DFT results

formula & space group & case & method & remark & result \\
\hline
PbO$_{2}$ (lead dioxide) & Pnma, orthorhombic & substitutional cobalt impurity at the lead site, 1 in 8 & DFT-HSE06 & - & near-Fermi-level density of states (DOS, window half-width ≈ 0.4 eV) 0.015 states/eV per atom; total spin magnetic moment of the cell 1 μB; maximum local spin moment 0.968 μB \\
Sn$_{4}$BaSb$_{2}$ & R$\bar{3}$m, rhombohedral & - & DFT-PBEsol & doubtful & near-Fermi-level density of states (DOS, window half-width ≈ 0.4 eV) 0.547 states/eV per atom \\
Mg6PtGa2 & P31m & In substituting for Mg (13-fold site), 1 in 36 & HSE12 & - & near-Fermi-level density of states (DOS, window half-width ≈ 0.4 eV) 0.285 states/eV per atom \\
CuLaO$_{3}$ & R$\bar{3}$c, rhombohedral & substitutional bromine impurity at the copper site, 1 in 8 & vdW-DF-cx & - & near-Fermi-level density of states (DOS, window half-width ≈ 0.4 eV) 0.215 states/eV per atom \\
SnMo$_{6}$Se$_{8}$ Chevrel phase & - & - & GFN1-xTB (tight binding) & - & near-Fermi-level density of states (DOS, window half-width ≈ 0.4 eV) 0.770 states/eV per atom \\
Sn$_{2}$V$_{5}$Ti & P$\bar{4}$m2, tetragonal & - & SG4 & - & near-Fermi-level density of states (DOS, window half-width ≈ 0.4 eV) 1.394 states/eV per atom \\
SbNbSe$_{4}$ & C2/m, monoclinic & - & rev-vdW-DF2 & - & near-Fermi-level density of states (DOS, window half-width ≈ 0.4 eV) 0.310 states/eV per atom \\
PuSi$_{2}$ (plutonium disilicide) & P6/mmm, hexagonal & neutral plutonium vacancy, 36-atom cell & DFT-PBEsol & not the ground state & near-Fermi-level density of states (DOS, window half-width ≈ 0.4 eV) 1.837 states/eV per atom; near-E$_{F}$ spin polarization 70.57 %; total spin magnetic moment of the cell 59.13 μB; maximum local spin moment 4.795 μB \\